## inward O diffusion at the C54 TiSi2(131) surface with Si/Ti termination, axes chosen so that a < b < c, 1.4 oxygen atoms per square nanometre, from its most stable site on the surface to its most stable site down to 2.15 Å below
r2SCAN+rVV10 + harmonic transition-state theory on rescaled rev-vdW-DF2 geometries and vibrations results
remark: not checked against measurements
common logarithm of the first-order rate constant (s⁻¹) at 200 °C: -13.1
common logarithm of the first-order rate constant (s⁻¹) at 300 °C: -8.5
common logarithm of the first-order rate constant (s⁻¹) at 400 °C: -5.3

## La2Si2O7 glass, reaction Si-O + H2 → Si-H + H-O of one molecule with one Si-O bond, at one 1.64 Å bond selected for low product energy, attacked Si coordinated by 4 O, leaving O by 1 Si and 2 La, its other bonds at 96° and 108° to the breaking bond
transition-state theory on r2SCAN+rVV10 results
remark: not checked against measurements; a learned potential made the glass; other bonds change too; the search is unsure in glasses with a metal; the highest of 3 saddles; includes the molecule's move from another atom, where it may react more easily; a higher saddle may lie on the way; no tunnelling or back reaction
log10(k/s⁻¹) at 400 °C, with the molecule already next to the bond: 3.8
log10(k/s⁻¹) at 900 °C, with the molecule already next to the bond: 7.5

## outward diffusion of N at the Si-terminated NbSi2(10-12) surface, the most weakly bound atom of an adsorbed layer of 4.9 N atoms/nm² (5 per cell), with the others left on the surface, from its most stable site up to 2.15 Å deep to that on the surface
r2SCAN+rVV10 + harmonic transition-state theory on rescaled rev-vdW-DF2 geometries and vibrations results
remark: not checked against measurements
common logarithm of the first-order rate constant (s⁻¹) at 200 °C: 5.7
common logarithm of the first-order rate constant (s⁻¹) at 300 °C: 7.0
common logarithm of the first-order rate constant (s⁻¹) at 400 °C: 7.9

## outward diffusion of O at the Ru(10-11) surface, the most weakly bound atom of an adsorbed layer of 4.5 O atoms/nm² (3 per cell), with the others left on the surface, from its most stable site up to 2.15 Å deep to that on the surface
rev-vdW-DF2 + harmonic transition-state theory results
remark: not checked against measurements
common logarithm of the first-order rate constant (s⁻¹) at 200 °C: 9.4
common logarithm of the first-order rate constant (s⁻¹) at 300 °C: 10.1
common logarithm of the first-order rate constant (s⁻¹) at 400 °C: 10.5

## outward O migration at the mixed Mo/Si termination of tetragonal MoSi2(110), most weakly bound atom of a 5.6 atoms/nm² O adlayer (3 per cell), the rest remaining adsorbed, from its most stable site at a depth of 2.15–4.3 Å to its most stable subsurface site within 2.15 Å of the surface
BEEF-vdW + harmonic transition-state theory on rescaled rev-vdW-DF2 geometries and vibrations results
remark: not checked against measurements
common logarithm of the first-order rate constant (s⁻¹) at 200 °C: 4.9
common logarithm of the first-order rate constant (s⁻¹) at 300 °C: 6.4
common logarithm of the first-order rate constant (s⁻¹) at 400 °C: 7.4

## outward diffusion of N at the Rh(100) surface, the most weakly bound atom of an adsorbed layer of 5.2 N atoms/nm² (3 per cell), with the others left on the surface, from its most stable site up to 2.15 Å deep to that on the surface
RPBE + harmonic transition-state theory on rescaled rev-vdW-DF2 geometries and vibrations results
remark: not checked against measurements
common logarithm of the first-order rate constant (s⁻¹) at 200 °C: 12.0
common logarithm of the first-order rate constant (s⁻¹) at 300 °C: 12.2
common logarithm of the first-order rate constant (s⁻¹) at 400 °C: 12.4

## inward diffusion of N at the Sc-terminated ScSi(010) surface, axes c < a < b, the most weakly bound atom of an adsorbed layer of 5.2 N atoms/nm² (3 per cell), with the others left on the surface, from its most stable site on the surface to that up to 2.15 Å deep
rev-vdW-DF2 + harmonic transition-state theory results
remark: not checked against measurements; a lower route may have been missed
common logarithm of the first-order rate constant (s⁻¹) at 200 °C: 7.3
common logarithm of the first-order rate constant (s⁻¹) at 300 °C: 8.2
common logarithm of the first-order rate constant (s⁻¹) at 400 °C: 8.9

## WO3 glass, reaction W-O + H2S → W-SH + H-O of one molecule with one W-O bond, a single typical 1.93 Å bond between the attacked W (bound to 6 O) and the leaving O (bound to 2 W, bond angle 109°)
transition-state theory on r2SCAN+rVV10 results
remark: not checked against measurements; a learned potential made the glass; its cells are open ones, with large voids; may be several orders of magnitude too high; the search is unsure in glasses with a metal; the attacked bond doesn't fully break; a higher saddle may lie on the way; no tunnelling or back reaction
log10(k/s⁻¹) at 25 °C, with the molecule already next to the bond: -7.6
log10 of the reaction rate per bond in s⁻¹ at 25 °C, in equilibrium with the gas at 1 bar: -7.6